Calculated properties

We ran r²SCAN+U on rhombohedral MgWF6 (R-3) and found that its E_f is -3.14 eV/atom. When tetragonal ZnBeGe2N4 (I-4) is calculated with r2SCAN meta-GGA, the E_f is -0.51 eV/atom. When orthorhombic CuMnGeS4 (Imma) is calculated with r2SCAN meta-GGA, the E_f is -0.56 eV/atom. When orthorhombic Zn2PdO4 (Imma) is calculated with r2SCAN meta-GGA, the E_f is -1.16 eV/atom. When NaSr3NbO6 (R-3c) is calculated with r2SCAN meta-GGA, the E_f is -2.98 eV/atom. When brownmillerite Sr2MnAlO5 is calculated with r²SCAN+U, the E_f is -2.98 eV/atom. When hexagonal W2MoSe6 (P-6m2) is calculated with r²SCAN+rVV10, the E_f is -0.65 eV/atom. When orthorhombic KAgNpS3 (Cmcm) is calculated with r2SCAN meta-GGA, the E_f is -1.45 eV/atom.